TiNbCu3 (I4mm), [110]–[001] shear strain: +1.5%
functional: PET-OMat-S (machine-learned potential)
energy relative to the unstrained cell: 0.736 meV/atom
shear stress: 1.108 GPa

TiNbN2 (P4/mmm), -1% [110] uniaxial strain
functional: PET-MAD-S 1.6 (machine-learned potential)
energy relative to the unstrained cell: 1.724 meV/atom
uniaxial stress, positive in tension: -5.479 GPa

TiSi2C3 (P3m1), -4.5% (0001) biaxial strain, out-of-plane dimension fixed
functional: DFT (PBEsol)
energy relative to the unstrained cell: 77.65 meV/atom
mean in-plane stress, positive in tension: -27.23 GPa

Ba2Sb (I4/mmm), +3.6% shear strain between [110] and [001]
functional: PET-MAD-S 1.6 (machine-learned potential)
energy relative to the unstrained cell: 2.577 meV/atom
shear stress: 0.548 GPa

Ba2ZrTiO6 (Pmm2), +0.75% [001] uniaxial strain
functional: r2SCAN meta-GGA
energy relative to the unstrained cell: 0.364 meV/atom
uniaxial stress, positive in tension: 1.344 GPa

Ca3Ga8 (Immm), +2% (001) biaxial strain, out-of-plane dimension fixed
functional: PET-OMat-S (machine-learned potential)
energy relative to the unstrained cell: 5.755 meV/atom
mean in-plane stress, positive in tension: 1.991 GPa

MgZnO2 (R3m), +1.6% equibiaxial strain in (0001)
functional: DFT (PBE)
energy relative to the unstrained cell: 4.883 meV/atom
mean in-plane stress, positive in tension: 3.852 GPa

GaAlO3 (R32), -1% equibiaxial strain in (0001)
functional: DFT (PBEsol)
energy relative to the unstrained cell: 3.214 meV/atom
mean in-plane stress, positive in tension: -5.274 GPa

GeSiO4 (Cmmm), +1% [010] uniaxial strain
functional: revPBE
remark: doubtful: it includes the strain energy of another functional's geometry
energy relative to the unstrained cell: -3.335 meV/atom

MnFeNiO4 (Imma), +0.8% [100] uniaxial strain
functional: MACE-MPA-0 (machine-learned potential)
energy relative to the unstrained cell: 0.358 meV/atom
uniaxial stress, positive in tension: 1.299 GPa

PdNi2Si3 (P4mm), -1% [100] uniaxial strain
functional: MACE-MPA-0 (machine-learned potential)
energy relative to the unstrained cell: 0.209 meV/atom
uniaxial stress, positive in tension: -0.546 GPa

HZO (Pc), -0.5% equibiaxial strain in (010)
functional: r2SCAN meta-GGA
energy relative to the unstrained cell: 0.446 meV/atom
mean in-plane stress, positive in tension: -1.226 GPa

Cu4In3Sn (Pmm2), +2.4% uniaxial strain along [001]
functional: MACE-MPA-0 (machine-learned potential)
energy relative to the unstrained cell: 1.910 meV/atom
uniaxial stress, positive in tension: 1.365 GPa

In3GaTe2Se2 (F222), -0.75% equibiaxial strain in (010)
functional: DFT (PBE)
energy relative to the unstrained cell: 0.593 meV/atom
mean in-plane stress, positive in tension: -0.392 GPa

Si2GeO6 (C2), -1.5% equibiaxial strain in (001)
functional: rigid-ion Morse (force field)
energy relative to the unstrained cell: 1.494 meV/atom
mean in-plane stress, positive in tension: -1.185 GPa

SnSSe (C2/m), -2.25% uniaxial strain along [010], other dimensions held
functional: PET-OMat-S+D3(BJ) (machine-learned potential)
energy relative to the unstrained cell: 4.421 meV/atom
uniaxial stress, positive in tension: -2.707 GPa